First-principles data

formula & symmetry & system & functional & remark & d_min(As–first shell) [Å] & longest As–X distance (X = first-shell neighbor) [Å] \\
\hline
AgZnAsO4 & I-4 & +1.5% biaxial strain in the (001) plane & DFT-r2SCAN & doubtful: two programs disagree under PBEsol & 1.695 & 1.695 \\